First-principles data

Formula & Symmetry & Method & Nb-site bond length averaged over the 4 nearest neighbours [Å] \\
\hline
NbTaBi2O8 & P2/c & r2SCAN & 1.848 \\